Calculated properties

An oxygen interstitial paired with a hafnium dopant on a lanthanum site in hexagonal lanthanum oxide (space group P-3m1, no. 164) (ground-state configuration in each charge state) was studied in DD-r2SCAN (remark: not checked against measurements), where its relaxation volume (charge -1, Fermi level at the valence band top) equals 6.9 Å³, its relaxation volume (charge -1, Fermi level at the conduction band bottom) equals 6.4 Å³, its slope of the formation energy with tensile biaxial strain in the (001) plane (charge -1, Fermi level at the valence band top) equals 79 meV/% and its slope of the formation energy with tensile strain under uniaxial stress along [100] (charge -1, Fermi level at the valence band top) equals 15 meV/%.

the thermal MoSi2 ALD cycle MoO2Cl2/purge/SiH3N(CH3)2/purge on Si-terminated hex-MoSi2(10-11) (doses: 10 Pa for 2 s then 100 Pa for 10 s, with 5 s purges) was studied in a mean-field microkinetic model on optB88-vdW//rev-vdW-DF2 (worse than guessing on published processes) (remark: this model missed its lab check; some by-products' volatility is assumed; saturation is unsure, as dense layers rebuild the surface; no growth of MoSi2, with solid SiO2 favoured; that may be false, as this functional puts deposition too far uphill), where its net Mo growth per cycle (400 °C) equals 0.00 atoms/nm² and its net Si growth per cycle (400 °C) equals 0.00 atoms/nm².

Within r²SCAN, a vacancy on the oxygen sublattice paired with a fluorine dopant on an oxygen site in low quartz (silica) (net spin moment: 0 μB for charge +3, 1 μB for charge +2, metastable defect configuration for charge +3) (remark: one charge is never the lowest (negative U); the pair isn't bound at some charges; an unsure charge correction) is found to have a mass-weighted displacement ΔQ between the charge states (+3/+2) of 4.86 amu^½ Å and a largest displacement of an atom between the charge states (+3/+2) of 0.77 Å.

Within rev-vdW-DF2, a layer of atomic oxygen on the (110) surface of tungsten (θ_O = 10.5 atoms/nm²) (remark: this method missed its lab check on pure metals) is found to have a mean adsorption energy per O atom (O taken from gaseous H2O minus H2, negative if exothermic) of -1.77 eV.

Within LAK on r2SCAN geometries, a Ga atom (bonded to 5 O at 1.88 to 2.21 Å) in amorphous Ga-Zn oxide (Ga:Zn = 2:1) (defect-free, quenched sample 4) (remark: such values missed their lab check; a learned potential made the glass) is found to have a quadrupole coupling C_Q of ⁷¹Ga of -12.6 MHz.

gaseous InC13H29N2O2, the monomer of In2(C12H26N2O2)2(Me)2 (C12H26N2O2 has SMILES CN(C)CCN(CC(C)(C)[O-])CC(C)(C)[O-]) (from the crystalline phase in P21/c with Z_prim = 2, hypothetical structure borrowing the Al analogue's packing) was studied in rev-vdW-DF2, where its dipole moment equals 5.08 D.

Tin at a substitutional site paired with selenium at a substitutional site in diamond cubic silicon (space group Fd-3m, no. 227) (charge +1, spin 1/2, about C3v symmetry, nucleus: Si with 4 Si at 2.35 to 2.36 Å, 5.81 Å from the atom with the most spin, mean of 3 alike) was studied in r2SCAN on HSE06 geometries (remark: probably depends on the cell's size; the isotropic part lacks core polarization), where its isotropic ²⁹Si hyperfine coupling a equals -14.1 MHz and its axial ²⁹Si hyperfine coupling b (A∥ = a + 2b) equals -0.39 MHz.

Within harmonic transition-state theory on optB88-vdW//rev-vdW-DF2, the reaction Ru(chd)(CO)3* → Ru(cyclo[CH2CHCHCHCHCH])(CO)3* + H* on Al-terminated RuAl(100) precovered with 14.9 Al per nm² (1.61 nm² cell, chd: 1,3-cyclohexadiene) (remark: the same calculation in rev-vdW-DF2 missed its lab check on clean surfaces' barriers; the surface itself rearranges; the layer is metastable; may be too fast, as any rise to the separated fragments isn't counted) is found to have a log10 of the forward rate constant in s⁻¹ (200 °C) of -1.8, a log10 of the forward rate constant in s⁻¹ (300 °C) of 0.9 and a log10 of the forward rate constant in s⁻¹ (400 °C) of 2.9.

Within rev-vdW-DF2//r2SCAN+rVV10, the etch step O3(g) → O (on 1 S) + O2 (near the surface, with no covalent bond to it) (O3 breaking its O-O bond) on one-layer MoS2 (lateral cell area of 1.40 nm²) (remark: not checked against measurements; a spin crossing wasn't calculated) is found to have an activation barrier (from the adsorbed state) of 0.56 eV, a transition-state energy (relative to the separated reactants) of 0.31 eV and an overall barrier (largest rise from any state to a later one) of 0.56 eV.

Within CCSD(T)//ωB97X-D3(BJ), the gas-phase dissociation Te(NH2)(OtBu) → Te(NH2) + OtBu (remark: not checked against measurements) is found to have a bond dissociation energy at 0 K of 2.50 eV.

An O atom (bonded to 2 In and 1 Ga at 1.81 to 2.15 Å) in amorphous In-Ga oxide (In:Ga = 1:2) (defect-free, quenched sample 6) was studied in r2SCAN with semicore states (remark: such values missed their lab check; a learned potential made the glass), where its quadrupole coupling C_Q of ¹⁷O equals -4.06 MHz.

A Ga atom (bonded to 4 O; to 5 O without the defect; 2.67 Å from the defect) at interstitial H (charge -1; as a hydroxyl; nearest metals Ga at 2.4 Å, In at 2.5 Å, Ga at 2.7 Å, Zn at 2.7 Å and In at 2.7 Å) in amorphous multicomponent oxide with In, Ga and Zn cations in a mole ratio of 2:1:1 was studied in LAK on r2SCAN geometries (remark: such values missed their lab check; a learned potential made the glass; metals trap two of the electrons, and in HSE06 such forms are almost never as stable as charge +1; includes a lasting rearrangement of the glass), where its quadrupole coupling C_Q of ⁷¹Ga equals 10.2 MHz.